DFT results

Compound; Symmetry; Method; Result
Cs2CeSm2S6; C2/m; r2SCAN+rVV10; "average atomic basin volume of cesium from Bader analysis 37.9 Å^3; average atomic basin volume of cerium from Bader analysis 18.5 Å^3; average atomic basin volume of samarium from Bader analysis 18.0 Å^3; average atomic basin volume of sulfur from Bader analysis 34.2 Å^3"
Mg14MnFeO16; #123; r2SCAN+U; "average atomic basin volume of magnesium from Bader analysis 4.5 Å^3; average atomic basin volume of manganese from Bader analysis 9.0 Å^3; average atomic basin volume of iron from Bader analysis 9.0 Å^3; average atomic basin volume of oxygen from Bader analysis 13.9 Å^3"
La2MgGa3; #69; r2SCAN; "average atomic basin volume of lanthanum from Bader analysis 25.5 Å^3; average atomic basin volume of magnesium from Bader analysis 9.9 Å^3; average atomic basin volume of gallium from Bader analysis 29.5 Å^3"
La2ZnInSe5; #36; r2SCAN+rVV10; "average atomic basin volume of lanthanum from Bader analysis 21.7 Å^3; average atomic basin volume of zinc from Bader analysis 13.4 Å^3; average atomic basin volume of indium from Bader analysis 20.6 Å^3; average atomic basin volume of selenium from Bader analysis 29.7 Å^3"
Hf2ZrSn; #123; r2SCAN; "average atomic basin volume of hafnium from Bader analysis 19.9 Å^3; average atomic basin volume of zirconium from Bader analysis 18.4 Å^3; average atomic basin volume of tin from Bader analysis 29.0 Å^3"
C15 TiCo2; -; r2SCAN; "average atomic basin volume of titanium from Bader analysis 10.3 Å^3; average atomic basin volume of cobalt from Bader analysis 13.5 Å^3"
CuScZrSe4; #74; r2SCAN; "average atomic basin volume of copper from Bader analysis 15.6 Å^3; average atomic basin volume of scandium from Bader analysis 10.7 Å^3; average atomic basin volume of zirconium from Bader analysis 13.5 Å^3; average atomic basin volume of selenium from Bader analysis 30.8 Å^3"
SbP2O6F; #15; r2SCAN; "average atomic basin volume of antimony from Bader analysis 19.5 Å^3; average atomic basin volume of phosphorus from Bader analysis 2.9 Å^3; average atomic basin volume of oxygen from Bader analysis 16.6 Å^3; average atomic basin volume of fluorine from Bader analysis 16.5 Å^3"
Hf3VRu2; P4/mmm; r2SCAN; "average atomic basin volume of hafnium from Bader analysis 14.4 Å^3; average atomic basin volume of vanadium from Bader analysis 17.8 Å^3; average atomic basin volume of ruthenium from Bader analysis 21.9 Å^3"
ordered LaNi2Ga0.5Al0.5; #164; r2SCAN; "average atomic basin volume of lanthanum from Bader analysis 23.0 Å^3; average atomic basin volume of nickel from Bader analysis 18.0 Å^3; average atomic basin volume of gallium from Bader analysis 17.8 Å^3; average atomic basin volume of aluminum from Bader analysis 10.8 Å^3"
CaCu5Ga2; #71; r2SCAN; "average atomic basin volume of calcium from Bader analysis 13.6 Å^3; average atomic basin volume of copper from Bader analysis 15.1 Å^3; average atomic basin volume of gallium from Bader analysis 16.9 Å^3"
C22H40N2O4; #2; r2SCAN+rVV10; "average atomic basin volume of carbon from Bader analysis 8.2 Å^3; average atomic basin volume of hydrogen from Bader analysis 6.5 Å^3; average atomic basin volume of oxygen from Bader analysis 17.7 Å^3; average atomic basin volume of nitrogen from Bader analysis 14.1 Å^3"
HfFeB3; #63; r2SCAN; "average atomic basin volume of hafnium from Bader analysis 10.8 Å^3; average atomic basin volume of iron from Bader analysis 10.1 Å^3; average atomic basin volume of boron from Bader analysis 8.6 Å^3"
Mg5SeS4; I4/mmm; r2SCAN; "average atomic basin volume of magnesium from Bader analysis 5.7 Å^3; average atomic basin volume of selenium from Bader analysis 32.5 Å^3; average atomic basin volume of sulfur from Bader analysis 30.2 Å^3"
Ir2PdZn4; #139; r2SCAN; "average atomic basin volume of iridium from Bader analysis 20.0 Å^3; average atomic basin volume of palladium from Bader analysis 16.9 Å^3; average atomic basin volume of zinc from Bader analysis 12.0 Å^3"
RbNaBeI4; #11; r2SCAN+rVV10; "average atomic basin volume of rubidium from Bader analysis 30.0 Å^3; average atomic basin volume of sodium from Bader analysis 10.9 Å^3; average atomic basin volume of beryllium from Bader analysis 2.6 Å^3; average atomic basin volume of iodine from Bader analysis 53.2 Å^3"
Ti5Rh4Ir; P4/mmm; r2SCAN; "average atomic basin volume of titanium from Bader analysis 9.5 Å^3; average atomic basin volume of rhodium from Bader analysis 19.8 Å^3; average atomic basin volume of iridium from Bader analysis 21.0 Å^3"
Mg3Rh3Ga2B; #189; r2SCAN; "average atomic basin volume of magnesium from Bader analysis 5.2 Å^3; average atomic basin volume of rhodium from Bader analysis 20.6 Å^3; average atomic basin volume of gallium from Bader analysis 20.2 Å^3; average atomic basin volume of boron from Bader analysis 8.7 Å^3"
C6H7ClINO4; #2; r2SCAN+rVV10; "average atomic basin volume of carbon from Bader analysis 10.9 Å^3; average atomic basin volume of hydrogen from Bader analysis 4.6 Å^3; average atomic basin volume of oxygen from Bader analysis 16.2 Å^3; average atomic basin volume of nitrogen from Bader analysis 12.4 Å^3; average atomic basin volume of iodine from Bader analysis 43.1 Å^3; average atomic basin volume of chlorine from Bader analysis 5.3 Å^3"
La2Ir2Cu; #15; r2SCAN; "average atomic basin volume of lanthanum from Bader analysis 21.3 Å^3; average atomic basin volume of iridium from Bader analysis 24.1 Å^3; average atomic basin volume of copper from Bader analysis 17.0 Å^3"
NaHg6In; #65; r2SCAN; "average atomic basin volume of sodium from Bader analysis 9.5 Å^3; average atomic basin volume of mercury from Bader analysis 28.1 Å^3; average atomic basin volume of indium from Bader analysis 23.8 Å^3"
ZnSi23; Pm-3n; r2SCAN; "average atomic basin volume of zinc from Bader analysis 19.0 Å^3; average atomic basin volume of silicon from Bader analysis 21.3 Å^3"
Ba10Ta10O21N9; Pmmm; r2SCAN; "average atomic basin volume of barium from Bader analysis 21.0 Å^3; average atomic basin volume of tantalum from Bader analysis 9.5 Å^3; average atomic basin volume of oxygen from Bader analysis 12.4 Å^3; average atomic basin volume of nitrogen from Bader analysis 13.9 Å^3"
Mg2Fe3Ge; #194; r2SCAN; "average atomic basin volume of magnesium from Bader analysis 6.1 Å^3; average atomic basin volume of iron from Bader analysis 18.5 Å^3; average atomic basin volume of germanium from Bader analysis 22.4 Å^3"
baddeleyite-type TiO2; -; r2SCAN; "average atomic basin volume of titanium from Bader analysis 6.9 Å^3; average atomic basin volume of oxygen from Bader analysis 11.1 Å^3"
Cs3Ag2SrBr9; P-3m1; r2SCAN+rVV10; "average atomic basin volume of cesium from Bader analysis 39.8 Å^3; average atomic basin volume of silver from Bader analysis 17.0 Å^3; average atomic basin volume of strontium from Bader analysis 18.2 Å^3; average atomic basin volume of bromine from Bader analysis 37.8 Å^3"
FeTiIrO6; #163; r2SCAN+U; "average atomic basin volume of iron from Bader analysis 7.7 Å^3; average atomic basin volume of titanium from Bader analysis 6.7 Å^3; average atomic basin volume of iridium from Bader analysis 11.2 Å^3; average atomic basin volume of oxygen from Bader analysis 11.4 Å^3"
Fr3Sn2Br9; #164; r2SCAN+rVV10; "average atomic basin volume of francium from Bader analysis 42.5 Å^3; average atomic basin volume of tin from Bader analysis 17.9 Å^3; average atomic basin volume of bromine from Bader analysis 37.9 Å^3"
PdPt2Cu; #123; r2SCAN; "average atomic basin volume of palladium from Bader analysis 13.9 Å^3; average atomic basin volume of platinum from Bader analysis 16.6 Å^3; average atomic basin volume of copper from Bader analysis 10.0 Å^3"
ZrPdCuIn; #216; r2SCAN; "average atomic basin volume of zirconium from Bader analysis 14.1 Å^3; average atomic basin volume of palladium from Bader analysis 20.4 Å^3; average atomic basin volume of copper from Bader analysis 15.6 Å^3; average atomic basin volume of indium from Bader analysis 18.3 Å^3"
Rb2B10O14(OH)4·H2O; #2; r2SCAN; "average atomic basin volume of rubidium from Bader analysis 27.4 Å^3; average atomic basin volume of hydrogen from Bader analysis 1.8 Å^3; average atomic basin volume of boron from Bader analysis 1.4 Å^3; average atomic basin volume of oxygen from Bader analysis 16.6 Å^3"
Y8NiAl3; #186; r2SCAN; "average atomic basin volume of yttrium from Bader analysis 19.8 Å^3; average atomic basin volume of nickel from Bader analysis 34.6 Å^3; average atomic basin volume of aluminum from Bader analysis 40.2 Å^3"